Simulation summary

When TlMnInF6 (P-31c) is calculated with r2SCAN+U, the J$_{s}$ is 0.36 T.